Computed values

crystal, space group, case, method, remark, result, lab value
LaZnPO, P4/nmm, "(101) surface, 10.9 Å film", r²SCAN+D3(BJ), -, EA 1.56 eV, -
Sr-Mg-Y compound SrMg4Y3, #123, "Li atom occupying a Mg lattice site, 1 in 16", MS0, -, density of states N(E) averaged over approximately E_F ± 0.4 eV 0.922 states/eV per atom, -
Mn2CoNi, I-4m2, "Zn substituting for Mn (site 1 of 2), 1 in 16", DFT-r2SCAN, doubtful: it relaxed to a cell whose proportions differ from the given one's by over 8%, density of states N(E) averaged over approximately E_F ± 0.4 eV 0.717 states/eV per atom; spin polarization around the Fermi energy -48.07 %; net spin magnetisation per cell 74.35 μ_B; highest spin magnetic moment among all atomic sites 3.727 μ_B, -
V7Cr, I4/mmm, -, r²SCAN+rVV10, -, heat of formation 0.02 eV/atom, -
ZnVO3, Cmcm, -, DD-PBE0, -, theoretical electronic gap between occupied and empty levels 4.067 eV; highest spin magnetic moment among all atomic sites 1.021 μ_B, -
Mn-Ni compound MnNi3, #194, "(0001) face, 6.1 Å film", DFT-PBEsol, -, highest spin magnetic moment among all atomic sites 3.436 μ_B, -
gold tin antimonide (AuSnSb2), #122, "Si atom occupying a Sn lattice site, 1 in 8", DFT-r2SCAN, -, unit cell dimension a 6.374 Å; c-axis length 12.55 Å; mean dopant–neighbour distance over the 4 closest atoms 2.629 Å; ΔV_atom/V_atom -1.731 %, -
thortveitite-type In2Si2O7, -, "Ag atom occupying an In lattice site, 1 in 6", r²SCAN+rVV10, -, ΔE_sub 5.93 eV, -
nickel gallium silicide (Ni5Ga2Si), #139, -, DFT-HSE06, -, density of states N(E) averaged over approximately E_F ± 0.2 eV 0.302 states/eV per atom, -
beryllium cadmium zinc telluride (BeCd2Zn5Te8), #160, "neutral Te-site vacancy (site 6 of 8), 48-atom cell", PBE0+SOC, -, theoretical max. energy gap near E_F 1.893 eV; theoretical electronic gap between occupied and empty levels 1.893 eV, -
hafnium vanadium aluminum carbide (Hf3VAl2C2), #156, "(11-20) face, 4.7 Å film", DFT-PBEsol, -, surface energy per unit area 2.47 J/m^2, -
Cu-Sn compound Cu3Sn, #194, "Pd atom occupying a Cu lattice site, 1 in 18", DFT-PBEsol, -, density of states N(E) averaged over approximately E_F ± 0.4 eV 0.284 states/eV per atom, -
Ta-V-Fe compound Ta2VFe3, #166, "neutral Ta antisite on the vanadium site, 24-atom cell, from the pure elements", r²SCAN+rVV10, doubtful, formation energy 0.75 eV, -
Mn-Pt-Cu compound MnPtCu2, #123, "neutral Mn antisite on the Pt site, 32-atom cell", DFT-PBEsol, -, density of states N(E) averaged over approximately E_F ± 0.4 eV 0.459 states/eV per atom; spin polarization around the Fermi energy -34.79 %; net spin magnetisation per cell 38.68 μ_B; highest spin magnetic moment among all atomic sites 3.721 μ_B, -
calcium zirconium selenide (Ca6ZrSe8), #225, "neutral Ca interstitial, 30-atom cell", DFT-r2SCAN, "doubtful: the moment doesn't fit the electron count, so bands are partly filled on this k-mesh", net spin magnetisation per cell 1.678 μ_B; highest spin magnetic moment among all atomic sites 0.685 μ_B, -
ZnIn2S4, P63mc, -, rev-vdW-DF2, -, unit cell dimension a 3.897 Å; c-axis length 24.62 Å, "a = 3.85, c = 24.68 Å (polytype IIb, 300 K)"